First-principles data

formula; space group; system; theory; remark; result
GeMgPdPt; F-43m; (110)-oriented surface, 6.6 Å film; MS-B86bl; doubtful; mean density of states in a window of roughly ±0.2 eV centred on EF 0.519 states/eV per atom
GaGe2Ir; Cmcm; (110)-oriented surface, 7.1 Å film; vdW-DF3-opt2; -; mean density of states in a window of roughly ±0.2 eV centred on EF 0.427 states/eV per atom
NSc2Sn; R-3m; -; r²SCAN+D3(BJ); -; "mean density of states in a window of roughly ±0.2 eV centred on EF 0.269 states/eV per atom; ⟨vF⟩ 5.774 10⁵ m/s"
BiFr3; -; thin (110)-oriented layer, about 10 Å thick, with Li for the outermost Fr; HSE06; doubtful; mean density of states in a window of roughly ±0.2 eV centred on EF 0.493 states/eV per atom
Ba3Ni2O6; I4/mmm; (101)-oriented surface, 7.6 Å film; BEEF-vdW; -; "mean density of states in a window of roughly ±0.2 eV centred on EF 0.510 states/eV per atom; spin polarisation of the electronic states near the Fermi level -30.03 %; largest local spin magnetic moment μ_spin 1.561 Bohr magnetons"
AuNiSbSn; P3m1; (11-20)-oriented surface, 8.2 Å film; LDA; -; mean density of states in a window of roughly ±0.2 eV centred on EF 0.632 states/eV per atom
NbPd; C2/m; (100)-oriented surface, 4.5 Å film; r²SCAN+SOC; doubtful; mean density of states in a window of roughly ±0.2 eV centred on EF 0.760 states/eV per atom
CoGa2Al6; Immm; (001) surface, 18.7 Å film; TM; -; mean density of states in a window of roughly ±0.2 eV centred on EF 0.362 states/eV per atom
In2La6Sb; -; thin (10-10)-oriented layer, about 8 Å thick (on the ordered crystal's own axes), with Ga for the outermost In; GGA-PBEsol; doubtful; mean density of states in a window of roughly ±0.2 eV centred on EF 1.503 states/eV per atom
PSc3Te; P2_1/m; (010)-oriented surface, 5.8 Å film; HSE06; -; mean density of states in a window of roughly ±0.2 eV centred on EF 0.607 states/eV per atom
AlCoTa4; P4/mcc; (101)-oriented surface, 7.8 Å film; r²SCAN+rVV10; -; mean density of states in a window of roughly ±0.2 eV centred on EF 0.926 states/eV per atom
Al3CoCu2Sc2Zr; Amm2; -; GGA-PBEsol; -; "mean density of states in a window of roughly ±0.2 eV centred on EF 0.974 states/eV per atom; shear modulus (VRH average) 42.33 GPa; Young's modulus (Voigt–Reuss–Hill average) 113.3 GPa; Voigt-Reuss-Hill Poisson ratio ν_VRH 0.338; longitudinal sound speed in the polycrystalline material 5.783 km/s; polycrystalline shear wave velocity 2.861 km/s"
NiAgSe3; -; (010) film, about 12 Å thick (on the ordered crystal's own axes), with S for the outermost Se; r²SCAN; -; "mean density of states in a window of roughly ±0.2 eV centred on EF 0.446 states/eV per atom; spin polarisation of the electronic states near the Fermi level 2.90 %; largest local spin magnetic moment μ_spin 1.085 Bohr magnetons"
BPd6Zn2; -; thin (111)-oriented layer, about 9 Å thick (on the ordered crystal's own axes), with Ni for the outermost Pd; HSE06; doubtful; mean density of states in a window of roughly ±0.2 eV centred on EF 0.209 states/eV per atom
Ta7Rh6; R-3m; (10-11) surface, 4.4 Å film; MVS; -; mean density of states in a window of roughly ±0.2 eV centred on EF 0.986 states/eV per atom
CeIr2Sn2; P4/nmm; -; SOGGA; -; "mean density of states in a window of roughly ±0.2 eV centred on EF 1.471 states/eV per atom; spin polarisation of the electronic states near the Fermi level 57.58 %; largest local spin magnetic moment μ_spin 0.608 Bohr magnetons"
Ir2TaTi; P4/mmm; -; HSE06; -; "mean density of states in a window of roughly ±0.2 eV centred on EF 0.260 states/eV per atom; ⟨vF⟩ 6.424 10⁵ m/s"
Ir2VZn; P4/mmm; (110)-oriented surface, 7.9 Å film; GGA-PBEsol; -; mean density of states in a window of roughly ±0.2 eV centred on EF 0.749 states/eV per atom
Al4Ni3Ti; I4/mmm; (100)-oriented surface, 3.9 Å film; HSE06; -; "mean density of states in a window of roughly ±0.2 eV centred on EF 0.353 states/eV per atom; spin polarisation of the electronic states near the Fermi level 13.88 %; largest local spin magnetic moment μ_spin 1.189 Bohr magnetons"
F4Ir; Fdd2; -; GGA-PBEsol; -; "mean density of states in a window of roughly ±0.2 eV centred on EF 0.685 states/eV per atom; spin polarisation of the electronic states near the Fermi level -89.78 %; largest local spin magnetic moment μ_spin 0.505 Bohr magnetons"
Fe6Ge2P; P-62m; -; r²SCAN+rVV10; -; "mean density of states in a window of roughly ±0.2 eV centred on EF 0.566 states/eV per atom; spin polarisation of the electronic states near the Fermi level -33.25 %; largest local spin magnetic moment μ_spin 2.604 Bohr magnetons"
TaFe; Pm-3m; -; HISS; -; "mean density of states in a window of roughly ±0.2 eV centred on EF 0.331 states/eV per atom; spin polarisation of the electronic states near the Fermi level 66.53 %; largest local spin magnetic moment μ_spin 2.132 Bohr magnetons"
Cu2S4V; P-42m; free-standing 2D crystal, 1 layer; r²SCAN+D3(BJ); -; mean density of states in a window of roughly ±0.2 eV centred on EF 0.952 states/eV per atom
Ru5ScZr4; P4/mmm; (110)-oriented surface, 6.8 Å film; GGA-PBEsol; -; mean density of states in a window of roughly ±0.2 eV centred on EF 1.005 states/eV per atom
Ag3Au3In2; P3m1; (11-20)-oriented surface, 7.4 Å film; HSE06; -; mean density of states in a window of roughly ±0.2 eV centred on EF 0.251 states/eV per atom
Al5AuPtSr; Imm2; (100)-oriented surface, 6.2 Å film; vdW-DF2; doubtful; mean density of states in a window of roughly ±0.2 eV centred on EF 0.420 states/eV per atom
B4Nb2Sc; Immm; -; GGA-PBEsol; -; mean density of states in a window of roughly ±0.2 eV centred on EF 0.237 states/eV per atom
BaLa2Co; P-3m1; (11-20) surface, 8.1 Å film; HSE06; -; mean density of states in a window of roughly ±0.2 eV centred on EF 0.878 states/eV per atom
CuPt2; Cmcm; (001)-oriented surface, 3.9 Å film; r²SCAN+SOC; -; mean density of states in a window of roughly ±0.2 eV centred on EF 1.070 states/eV per atom
Ti3GaAl2; -; (100) film, about 8 Å thick ({112} on the underlying tetragonal axes), with Sn for the outermost Al; WC; -; mean density of states in a window of roughly ±0.2 eV centred on EF 0.977 states/eV per atom
Au4Ni; I4/m; -; AM05; -; mean density of states in a window of roughly ±0.2 eV centred on EF 0.505 states/eV per atom
BaSn3; P6_3/mmc; (0001)-oriented surface, 10.8 Å film; GGA-PBEsol; doubtful; mean density of states in a window of roughly ±0.2 eV centred on EF 0.299 states/eV per atom